Al4C2SSe (I-4) | PBEsol | atomic volume: 15.8 Å³ per atom